BaF + F⁺ + 2e⁻ channel in the electron ionization of gas-phase BaF2 / CCSD(T)//ωB97X-D3(BJ) (remark: not checked against measurements) / thermochemical threshold at 0 K: 23.32 eV
Y-substituted polar orthorhombic ZrO2 with Y on 6.25% of cation sites and 1.56% of the O sites vacant to compensate it, one Zr30Y2O63 quasi-random supercell as a single-domain (001) film, equibiaxial strain of -3%, Voigt axes set with 1 on the long axis and 3 on the polarization vector counted from the fluorite structure / DFT-r2SCAN (remark: not checked against measurements; functionals disagree widely) / out-of-plane d33,f of a substrate-clamped film: -0.84 pm/V
w-aluminum nitride, Al self-interstitial (Al(i)), charge state -1 / DFT-r2SCAN (remark: such values missed their lab check) / initial-state shift in N 1s core-electron binding energy (ΔCEBE) from its perfect-crystal value, for a single atom 3.5 Å from the defect center: -0.78 eV / initial-state N 1s BE shift vs. the perfect crystal (avg. of 2 atoms, 4.0 Å from defect center): -0.72 eV / initial-state shift in N 1s core-electron binding energy (ΔCEBE) from its perfect-crystal value, for a single atom 4.2 Å from the defect center: -0.83 eV
Si dangling bond (backed by three C) with added OH near the interface of SiO2 on the polar faces of 4H-SiC, at a depth of 0.8 Å in 4H-SiC, measured from interface 1 between its Si face (0001) and SiO2 / DFT-r2SCAN (remark: one site in one model; the site was built around H, so may be tight; a lower structure may be missing; not checked against measurements) / binding energy of OH at the defect relative to a free OH radical (positive if bound), same charge 0 before and after: 4.81 eV / binding energy (positive if bound) relative to a free OH radical (Fermi level at the VBM of 4H-SiC): 3.55 eV / binding energy (positive if bound) relative to a free OH radical (Fermi level at mid-gap of 4H-SiC): 4.81 eV / binding energy (positive if bound) relative to a free OH radical (Fermi level at the CBM of 4H-SiC): 4.81 eV
wurtzite GaN containing 33.3 at.% lanthanum relative to total cations, (0001) film, +2% epitaxial strain, one Ga32La16N48 SQS supercell / DFT-PBEsol (remark: the same calculation in r2SCAN+rVV10 missed its lab check) / high-frequency dielectric constant perpendicular to the c axis: 7.66 / electronic dielectric constant along [0001]: 7.52
gaseous SiH2(NsBu2)⁺, singlet, cation of: (di-sec-butylamido)dihydridosilicon / ωB97X-D3(BJ) / q_Hirshfeld(Si): 0.61 e / Hirshfeld charge on each terminal H atom bonded to the central Si: -0.01 e / Hirshfeld charge on the di-sec-butylamido ligand: 0.39 e
amorphous In-Ga-Zn oxide (In:Ga:Zn = 1:1:2), Ga atom (neighbours O at 1.82, 1.85, 1.85 and 1.86 Å; nearest metal Ga at 3.06 Å; 2.46 Å from the defect) at interstitial H (charge 0; as H on metal; nearest metals Zn at 1.7 Å, Ga at 2.0 Å, Zn at 2.3 Å, Ga at 2.5 Å and Ga at 3.4 Å) / HSE06 on r2SCAN geometries (remark: a learned potential made the glass; the structure isn't a minimum in HSE06; this method's Ga and In couplings were 30 to 70% too small in two measured radicals; the isotropic part lacks core polarization; this form is never the stable one in HSE06) / ⁶⁹Ga isotropic hyperfine coupling constant: -33.1 MHz / ⁶⁹Ga principal hyperfine coupling (smallest in magnitude): -32.7 MHz / intermediate-magnitude principal component of the gallium-69 hyperfine interaction: -32.9 MHz / ⁶⁹Ga HFC tensor principal value of greatest magnitude: -33.6 MHz
amorphous phase of In-Ga-Zn-O with 1:2:1 cation stoichiometry, Zn atom (bonded to 4 O; to 5 O without the defect; 3.51 Å from the defect) at an O vacancy (charge 0; the missing O was bonded to 1 In, 2 Ga and 1 Zn; nearest metals Ga at 1.6 Å, In at 1.6 Å, Zn at 1.9 Å, Ga at 3.2 Å and Ga at 3.2 Å) / LAK on r2SCAN geometries (remark: such values missed their lab check; a learned potential made the glass; includes a lasting rearrangement of the glass; the sign means little, as η is near 1) / C_Q(⁶⁷Zn): 26.1 MHz
amorphous HfO2 surface at a coverage of 6.7 OH per nm², Cl atom (bonded to Si, and to Hf of the surface) of intact adsorbed SiCl4, θ = 0.84 nm⁻² / HSE06 ΔSCF on r2SCAN+rVV10 geometries (remark: its lab check passed, but had no case like this; one small patch, and a learned potential made the glass; at best metastable, as a reacted form is lower) / binding energy E_b of the chlorine 2p3/2 level with respect to the vacuum level of the surface without adsorbates (calibrated to one measured line): 203.13 eV
ZnSe (zinc selenide) [F-43m], shear displacement of 1/2[1-10] across the (111) slip plane, shuffle plane, p-type with a carrier density of 10×10²⁰ cm⁻³ / DFT-r2SCAN (remark: not checked against measurements) / unstable stacking fault energy γ_usf with relaxation only normal to the slip plane: 821 mJ/m² / normalized displacement at the GSFE curve maximum, with atoms relaxed only normal to the fault plane: 0.5 / maximum restoring stress, relaxation along the plane normal only: 6.97 GPa
Co substituting for Si at the Σ3 (112)[1-10] symmetric tilt grain boundary in fluorite CoSi2, boundary loaded with 0.96 solute atoms per nm² / PBEsol + Landauer transport (remark: the same calculation in r2SCAN missed its lab check on pure metals' clean boundaries; what a magnetic solute adds depends strongly on the functional; the functionals differ on the solute's moment; may not be converged) / solute contribution to the specific grain boundary resistance: 0.040 fΩ m² / RA product: 1.64 fΩ m² / mean electron reflection probability: 57.3 % / G/A (Landauer): 0.3490 ×10¹⁵ S/m²
Gd- and F-doped o-HfO2 (Pca2₁), Gd on 3.12% of cation sites and F on 1.56% of anion sites, stress-free boundary conditions, one quasirandom Hf31GdO63F simulation cell, whole-cell polarization switching that swaps polar and spacer layers / r2SCAN+rVV10 (remark: this method missed its lab check; another path to the same state is lower; real films switch at far lower fields) / intrinsic coercive field from the maximum slope of the switching path, forward: 17.2 MV/cm / intrinsic E_c from the steepest slope of the path (backward): 15.4 MV/cm
monoclinic zirconium dioxide [P21/c], F–Cl defect pair (F(O)–Cl(O)), most stable geometry for each charge state / DFT-HSE06 (remark: not checked against measurements) / relaxation volume in charge state 0: 6.2 Å^3 / biaxial strain coefficient of the formation energy, (001) plane, tensile strain positive, charge state q = 0: -241 meV/% / ∂E_form/∂ε for [100] uniaxial loading with free lateral relaxation, tensile strain positive, charge 0: -16 meV/%
clean RuAl(110), C atom (in C8H10O2Ru; bonded to 3 H and C; one of 2 alike) of reacted tricarbonyl(2,3-dimethylbutadiene)ruthenium (split into C8H10O2Ru (on Al and Ru) and CO (on Ru)), θ = 1.00 nm⁻² / r2SCAN on r2SCAN+rVV10 geometries (remark: other products may be lower) / ground-state Bader charge of C: 0.02 e / spread of initial-state C 1s binding-energy shifts over like sites (maximum minus minimum): 0.12 eV
porous low-k organosilicate glass (SiCOH) with two methyl groups per three Si atoms (simulated as Si27C18O45H54), reaction Si-CH3 + HF → Si-F + CH4 of one molecule with one Si-CH3 bond, reactant complex at a single typical site: bond length 1.84 Å, Si under attack with 3 O and 1 C neighbors, departing C with 3 H and 1 Si neighbors at 111°, 111° and 111° to the bond / r2SCAN+rVV10 (remark: the glass is a bond-switching model) / distance of the departing carbon atom from the attacked silicon atom: 1.83 Å / interatomic distance from the attacked Si center to the F of the reacting molecule: 3.13 Å / interatomic distance between the reacting molecule's F and the migrating H: 0.97 Å / distance between the leaving C and the transferred H: 2.93 Å
single-layer SnS with the SnS structure, at -2% strain along the zigzag axis with the other axis held, uniform polarization reversal at fixed lattice / DFT-r2SCAN (remark: not checked against measurements) / barrier to polarisation reversal: 166.76 meV per 4-atom cell
MeCp–SiI bond cleavage in adsorbed cyclo[C(CH3)(SiI)CHCHCHCH] on Si-terminated PtSi(011) (both fragments adsorbed, axes b < a < c) / rev-vdW-DF2 (remark: not checked against measurements) / reaction energy at infinite separation of the adsorbed species: -0.02 eV
InGaZnO4:W (R3m, 11.1% substitution on the In site, [W] = 1.4×10²¹ cm⁻³), layered Ga/Zn ordering, periodically repeated neutral impurities of C_s symmetry, r2SCAN lattice of the pure host crystal, spin-orbit coupling not included / LAK on r2SCAN geometries (remark: the same calculation in HSE06 missed its lab check; the mass is rough, as the band is strongly mixed; dopant states pin the Fermi level, so the carrier count is an estimate) / conduction-electron optical mass m_opt: 0.401 m0 / bare plasma energy: 1.28 eV
decomposition of surface-bound Al(CH3)F to surface-bound AlF and CH3 on aluminum-terminated Al3Ta(110) / harmonic transition-state theory on r2SCAN+rVV10//rev-vdW-DF2 (remark: the same calculation in rev-vdW-DF2 missed its lab check on barriers; the saddle has no imaginary mode on a rigid slab) / log10 of the forward rate constant in s⁻¹ at 200 °C: 2.5 / log10 of the forward rate constant in s⁻¹ at 300 °C: 4.4 / log10 of the forward rate constant in s⁻¹ at 400 °C: 5.7 / log10 of the reverse reaction rate per site in s⁻¹ at unit coverages and 300 °C: 12.3
pristine Ru(0001), reaction HfCl4 → HfCl3* + Cl* at a full inhibitor layer of HCOOH (bound by HCOOH → CHO2* + ½ H2; 7.6 per nm²), less one molecule per cell,, surface cell area 1.57 nm² / optB88-vdW//r2SCAN+rVV10 (remark: not checked against measurements; a lower path may exist; from a constrained structure, not a true saddle; the inhibitors move aside, over an unknown barrier; the top may be a constrained point on the way into the layer) / E_TS relative to the separated reactants: -0.08 eV / ΔE‡ shift of the TS level by the inhibitor (inhibited − uninhibited, best site on each): 2.17 eV
pre-reaction complex of the gas-phase reaction SiCl3(CH2CH2CH3) + Si(OH)2(OSiH3)2 → Si(OH)(OSiH3)2(OSiCl2(CH2CH2CH3)) + HCl, singlet; second reactant: a molecular model of a geminal silanol; surface modeled: silica / ωB97X-D3(BJ) / Si–Cl distance (bond broken in the reaction): 2.05 Å / Si-Cl MBO (bond broken on reaction): 1.14 / H–O distance (bond broken in the reaction): 0.96 Å / H-O MBO (bond broken on reaction): 0.92 / Si–O separation for the bond created by the reaction: 4.32 Å / Mayer bond order (MBO) of the Si–O bond created during the reaction: 0.00
chlorine-passivated Si(100)-2×1 surface with a single Cl on every dimer atom, F atom (bonded to Si of the surface; F-surface Si 1.65 Å) of reacted NF3 (split into N (on Si) and 3 × F (on Si)), θ = 0.85 nm⁻² / PBEsol ΔSCF on r2SCAN+rVV10 geometries (remark: not checked against measurements; other products may be lower) / ΔBE(F 1s) vs. F bonded to N in NF3(g): -3.56 eV
amorphous InGaZnO4, Ga atom (with a share of the trapped electrons; neighbours O at 1.83, 1.86 and 1.87 Å; nearest metal In at 2.75 Å; 1.43 Å from the defect) at an O vacancy holding one H (charge -1; as H on metal; the missing O was bonded to 1 In, 1 Ga and 1 Zn; nearest metals Ga at 1.4 Å, In at 1.7 Å, Zn at 2.2 Å, Zn at 3.3 Å and In at 3.5 Å) / HSE06 ΔSCF on r2SCAN geometries (remark: not checked against measurements; a learned potential made the glass; metals trap two of the electrons, and in HSE06 such forms are almost never as stable as charge +1; without the cell's charged background, about 0.2 eV higher per unit of positive charge) / Ga 2p core-level binding energy shift relative to the Ga average in the defect-free film: -0.53 eV
bare Rh(111) surface, Ta atom (bonded to 5 N, and to 2 Rh of the surface) of intact adsorbed Ta(NMe2)5, θ = 1.01 nm⁻² / r2SCAN ΔSCF on r2SCAN+rVV10 geometries (remark: its lab check passed, but had no case like this; its calibration, in a metal, may not carry over; at best metastable, as a reacted form is lower; less sure for a transition metal in a compound) / Ta 4f7/2 core-level binding energy (CLBE, Fermi-level reference, aligned to one measured peak): 24.44 eV
CeO2 (cerium dioxide) [Fm-3m], CaF2-type, under uniaxial tensile stress along [111] / DFT-r2SCAN / stiffness of the softest long-wavelength acoustic mode at a tensile strain of 12.5%: 18.6 GPa
gaseous Zr(NEtMe), name: (ethylmethylamido)zirconium / ωB97M-V//ωB97X-D3(BJ) (remark: not checked against measurements; a ground state's spin is unsure) / VIE: 5.79 eV / adiabatic ionization potential with rearrangement of the cation: 5.65 eV / vertical electron affinity EA_v: 0.28 eV / adiabatic electron affinity: 0.44 eV
polar orthorhombic (Pca21) ZrO2 with Al on 12.5% of the cation sites and Nb on 12.5% of the cation sites, stress-free boundary conditions, one quasirandom Zr24Al4Nb4O64 simulation cell, whole-cell polarization switching that swaps polar and spacer layers / DFT-PBEsol (remark: not checked against measurements) / ΔE between final and initial polarization states, E_final − E_initial, with dopants kept on their original sites: 6.8 meV per formula unit / P_sp (half the switching charge along c): 37.9 μC/cm²
the gas-phase ion-pair formation e⁻ + ReO3(OMe) → ReO3⁻ + OCH3⁺ (rearranged) + e⁻ / PBE0-D3(BJ)//ωB97X-D3(BJ) (remark: not checked against measurements) / thermochemical threshold at 0 K: 8.09 eV
InAuSr [Pnma], r2SCAN-optimized geometry with lattice parameters b < a < c / LAK + Boltzmann transport with a constant mean free path (remark: not checked against measurements) / three-axis average of the transverse orbital MR at a field-mean free path product of 100 T nm: 2.5 % / three-axis average of the transverse orbital MR at a field-mean free path product of 1000 T nm: 63 % / longitudinal orbital MR ratio [ρ(B) − ρ(0)]/ρ(0) at Bℓ = 100 T nm, three-axis mean: 1.0 % / longitudinal orbital MR ratio [ρ(B) − ρ(0)]/ρ(0) at Bℓ = 1000 T nm, three-axis mean: 20 %
surface-bound (CH3)3CN on silicon-terminated tetragonal WSi2(112) / r2SCAN+rVV10//rev-vdW-DF2 (remark: the same calculation in rev-vdW-DF2 missed its lab check) / formation energy (gas-phase references: CH4, NH3, H2): 2.09 eV
CHOH* dissociation into CH* and OH* on Ir(111) / r2SCAN+rVV10//rev-vdW-DF2 (remark: the same calculation in rev-vdW-DF2 missed its lab check) / E_TS − E_IS, with the adsorbed reactant as initial state: 0.56 eV
H at an interstitial site in amorphous In-Ga oxide (In:Ga = 1:1 at. ratio) / HSE06 (relaxed in HSE06) (remark: a learned potential made the glass; probably too shallow; leaves out levels buried in the valence band) / σ(occupied KS H level) over sites, q = -1: 0.22 eV